Task: estimate the DFT-HSE06 result for a neutral Ge-on-Mg antisite in Mg3CuAl3Ge2 in P31m (27-atom cell).
Answer: density of states within about 0.4 eV of the Fermi level 0.215 states/eV per atom